r2SCAN meta-GGA predicts that monoclinic Zr2Nb4C3As3 (C2/c, no. 15) has an electrons per atom (filled shells, Zr 4d) of 3.0, an electrons per atom (filled shells, Nb 4d) of 4.1, a band centre from the Fermi level (filled shells, Nb 4d) of -3.40 eV, an electrons per atom (filled shells, C 2p) of 3.2, a band centre from the Fermi level (filled shells, C 2p) of -4.12 eV and an electrons per atom (filled shells, As 4s) of 1.5.
r2SCAN meta-GGA gives monoclinic Na3Ca2PaS6 (C2/m, no. 12) an electron mass (at 8° from a) of 45 m_e and an electron mass (along b) of 47 m_e.
HSE06 hybrid DFT gives Ag2PbIrBr8 (P2/m) a sizes of the largest moments within atomic spheres (Ir) of 0.17 μB, a sizes of the largest moments within atomic spheres (Br) of 0.12 μB and a sizes of the largest moments within atomic spheres (Ag) of 0.10 μB.
r2SCAN shifted to the HSE06 gap gives orthorhombic CeCuInS3 (Cmcm, no. 63) a calculated onset above band gap of 0.37 eV, an onset of direct absorption at 10 per μm of 1.86 eV, a direct absorption at 589 nm of 17 per μm and an efficiency of an ideal solar cell 0.5 μm thick by direct absorption of 22.2 %.
r2SCAN meta-GGA gives cubic Y3Co6Ga2 (Im-3m, no. 229) an electrons per atom (filled shells, Ga 4p) of 2.6 and a band centre from the Fermi level (filled shells, Ga 4p) of -3.06 eV.
r2SCAN+U predicts that trigonal Cs3Na2UCl9 (P-3m1, no. 164) has a net magnetic moment of 0.1 μB/atom.
r2SCAN+rVV10 shifted to the HSE06 gap gives rhombohedral LaAg3Se3 (R-3, no. 148) a refractive index at 589 nm (across c) of 3.09 and a refractive index at 589 nm (along c) of 3.37.
r2SCAN meta-GGA predicts that SrMg5In2 (Immm) has a formation energy of -0.2 eV/atom.